Calculated properties

orthorhombic Cu<sub>3</sub>TeSe in Pmm2, 3 + 3 superlattice / PET-OMat-S (machine-learned potential) / incompressibility 69 GPa
Bi2Te2S, sheet / r2SCAN+D3(BJ) / calculated band gap 1.22 eV
BiSbSeTe<sub>2</sub>, 2D form, two layers, parallel, Te over Te / PBE+D3(BJ) (remark: doubtful) / CBM depth below vacuum 4.35 eV
tungsten disulfide, 2D form, two layers, parallel, S over S / optB88-vdW / calculated band gap 1.57 eV
Sn2S3Te in C2 / PET-OMAD-S (machine-learned potential) / volume 30.1 Å³ per atom
orthorhombic ZnCdSeS in Pmm2, 3 + 3 superlattice / r2SCAN meta-GGA / effective mass of electrons 0.13 mₑ
NiCuAl in P3m1 / r2SCAN meta-GGA / calculated band gap 0.00 eV
orthorhombic TiZrSi<sub>2</sub> in Pmn2<sub>1</sub> / vdW-DF-cx / ΔE<sub>f</sub> -0.89 eV/atom
monoclinic Ni<sub>6</sub>MoSn in P2<sub>1</sub>/m, 2 + 2 superlattice / DFT (PBEsol) / ΔE<sub>f</sub> -0.16 eV/atom
HfVSiGe in Pmm2 / rVV10 / mean density of states in a window of roughly ±0.4 eV centred on E<sub>F</sub> 0.780 states/eV per atom
GaInSTe, 2D form, two layers, turned 180°, S over Te / PET-OMat-S+D3(BJ) (machine-learned potential) / bilayer binding energy 0.188 J m-2
orthorhombic Cr<sub>2</sub>Ti<sub>2</sub>CN<sub>3</sub> in Cmmm, 1 + 1 superlattice / DFT (PBEsol) / density ρ 5.917 g/cm³ / mean distance to the closest neighbouring atom 2.009 Å / a-axis lattice constant 5.837 Å / b-axis length 8.333 Å / c lattice constant 2.928 Å / average distance from Ti to its 6 nearest neighbors 2.073 Å
InGaSe2 in Pmn21 / HSE06@PBE / calculated band gap 1.24 eV
orthorhombic Zn<sub>4</sub>ThLa in Pmmm, 1 + 1 superlattice / DFT (PBEsol) / volume 21.0 Å³ per atom
tetragonal Ni<sub>2</sub>PtPdFe<sub>4</sub> in P4/mmm, 1 + 1 superlattice / PET-OMat-S (machine-learned potential) / incompressibility 162 GPa
WGeSi in I4mm / r2SCAN meta-GGA / mean density of states in a window of roughly ±0.4 eV centred on E<sub>F</sub> 0.152 states/eV per atom
GeSb<sub>2</sub>Se<sub>4</sub>, 2D form / HSE06 hybrid DFT (remark: doubtful) / CBM depth below vacuum 5.50 eV
monoclinic SrBaO<sub>4</sub> in C2/m, 2 + 2 superlattice / DFT (PBEsol) / volume 19.1 Å³ per atom
GaAlAsP in Pm, 1 + 1 superlattice / PET-OMat-S (machine-learned potential) / volume 22.2 Å³ per atom
LiAg2Ge in Fm-3m / LAK (remark: doubtful: it includes the strain energy of another functional's geometry) / ΔE<sub>f</sub> 0.00 eV/atom
AlGaAs2 in P3m1, 1 + 1 superlattice / GLLB-SC / calculated band gap 1.38 eV
tin disulfide, 2D form / PBE+D3(BJ) / a-axis lattice constant 3.662 Å / mean distance to the closest neighbouring atom 2.584 Å / height difference Δz between the highest and lowest atoms 2.970 Å
Nb3In in Pm-3n / r2SCAN meta-GGA / ΔE<sub>f</sub> -0.05 eV/atom
tetragonal ZrHfPb<sub>2</sub>O<sub>6</sub> in P4mm, 1 + 1 superlattice / r2SCAN meta-GGA (remark: doubtful: it includes the strain energy of another functional's geometry) / ΔE<sub>f</sub> -2.82 eV/atom